Computed values

When Sn2Pb2SeS3 (P4/mmm) is calculated with LDA (remark: doubtful: the cell and its end members may not have kept one structure), the mixing enthalpy with respect to Pm-3m Pb$_4$SeS$_3$ and Pm-3m Sn$_4$SeS$_3$ is 6.887 meV atom⁻¹. We ran LDA on SnPb3SeS3 (Pm-3m) (remark: doubtful: the cell and its end members may not have kept one structure) and found that its mixing enthalpy with respect to Pm-3m Pb$_4$SeS$_3$ and Pm-3m Sn$_4$SeS$_3$ is 6.919 meV atom⁻¹. We ran PET-MAD-S 1.6 (machine-learned potential) on PbSn$_3$SeS$_3$ (P4/mmm) (remark: doubtful: the cell and its end members may not have kept one structure) and found that its mixing enthalpy with respect to Pm-3m Pb$_4$SeS$_3$ and Pm-3m Sn$_4$SeS$_3$ is 6.604 meV atom⁻¹.